Computed values

Within DFT (r2SCAN), La3Cu2Zn2Si4 in No. 71 is found to have an absorption of a small sphere in water (400 to 700 nm) of 12 μm²/μm³ and an absorption of a small sphere in water (700 to 1350 nm) of 5.3 μm²/μm³.